Simulation summary

tetragonal Ga2KGe2 (space group I4/mmm) by isotropic Eliashberg theory in PBEsol -> superconducting transition temperature from isotropic Eliashberg theory 0.5 K
AuSiSb (space group R3m) by r²SCAN -> volume per atom 28.1 Å³ per atom
orthorhombic PtNaSi (space group Pnma) by r2SCAN+rVV10, from the optical spectrum -> Drude plasma frequency 4.66 eV
fergusonite yttrium niobate (space group C2/c) by r²SCAN -> energy release (−ΔE) for reaction with water ice 0.00 eV per molecule
tetragonal ScYGeH (space group I4/mmm) by r²SCAN -> calculated density 4.91 g/cm3, cohesive energy per atom 4.39 eV per atom, DOS at EF 0.384 per eV per atom
tetragonal K2TeI4 (space group P4/mmm) by r2SCAN+rVV10 -> calculated density 3.89 g/cm3, signed distance to the hull of all other phases (positive above) 50 meV atom⁻¹, cohesive energy per atom 2.44 eV per atom
hexagonal HfRb2Ge3O9 (space group P63/m) by r²SCAN -> calculated bandgap energy 4.41 eV
Lu2PtN2 (space group I4/mmm) by r²SCAN -> volume per atom 14.0 Å³ per atom
rhombohedral BeCsBr3 (space group R3m) by r²SCAN -> calculated density 3.58 g/cm3, signed distance to the hull of all other phases (positive above) 26 meV atom⁻¹, cohesive energy per atom 3.24 eV per atom
hexagonal InPdTh (space group P-62m) by r2SCAN+rVV10, from the Fermi surface -> average plasma frequency 2.86 eV
Hg3SnF6 (space group P-1) by r2SCAN+rVV10 with independent particles and HSE06's gap, at long wavelengths -> long-wavelength birefringence in the independent-particle approximation 0.705, n(0) (IPA) 2.11
hexagonal thorium trichloride (space group P63/m) by r2SCAN+rVV10 -> calculated density 5.38 g/cm3, cohesive energy per atom 4.94 eV per atom
arsenopyrite-type RuSbTe by r²SCAN -> calculated density 8.64 g/cm3, signed distance to the hull of all other phases (positive above) -37 meV atom⁻¹, cohesive energy per atom 4.08 eV per atom; vs experiment: density = 8.87 g/cm³ (arsenopyrite type, 298 K, X-ray density)
Cs6CdC48 (space group Cmmm) by PBEsol -> volume per atom 13.8 Å³ per atom
La2Os2I (space group P63/mmc) by r2SCAN+rVV10 -> calculated density 9.09 g/cm3, signed distance to the hull of all other phases (positive above) -40 meV atom⁻¹, cohesive energy per atom 6.08 eV per atom, DOS at EF 1.18 per eV per atom
monoclinic InScRb2O4 (space group P2/m), temperature: 300, carriers: electrons, doping: 19 by r2SCAN's bands with HSE06's correction to the gap (without spin-orbit coupling) -> calculated band gap of the band structure used 4.37 eV
2H-CuYO2 by a calculation of effective masses (r2SCAN on HSE06's structure, without spin-orbit coupling) -> hole effective mass in the lightest direction 2.62 m_e, effective hole mass mh* along the direction of largest mass 11.95 m_e, splitting between the top two valence bands at the VBM 0.00 eV, minimum energy separation to the next conduction band for states near the CBM 0.47 eV, smallest energy separation to the next band among states near the valence band maximum 0.00 eV, absolute CBM offset between spin channels 0.00 eV
rhombohedral tantalum dihydride (space group R3m) by r²SCAN -> net magnetic moment μ 0.00 μB per atom
half-Heusler RuTaSb, element: Sb by PBEsol, harmonic -> minimum PBEsol ω_opt at Γ (< 0 if imaginary) 163 1/cm, PBEsol wavenumber of the highest mode at q = 0 with no LO-TO correction 235 1/cm, lowest phonon frequency at cell-doubling q-points (PBEsol, negative if imaginary) 102 1/cm, most negative phonon frequency (PBEsol, 0 if no imaginary modes) 0 1/cm, ω_max (PBEsol phonons) 290 1/cm, ⟨ωph⟩ from PBEsol 170 1/cm
monoclinic KSbSe2 (space group C2/c) by derived from perturbation theory for the dielectric response (r2SCAN) -> refractive index for light polarised along the slowest principal axis 3.01, average transverse effective charge of antimony 2.86 e
tetragonal AgCs3Cl2 (space group P4/mmm) by r²SCAN -> calculated density 4.21 g/cm3, signed distance to the hull of all other phases (positive above) 46 meV atom⁻¹, cohesive energy per atom 2.71 eV per atom
KNbSiO5 (space group Cm) by r²SCAN -> volume per atom 14.2 Å³ per atom
hexagonal Ta3CsTe3 (space group P63/m) by r2SCAN+rVV10 -> volume per atom 30.5 Å³ per atom
monoclinic KB5C (space group Pm) by r²SCAN -> net magnetic moment μ 0.00 μB per atom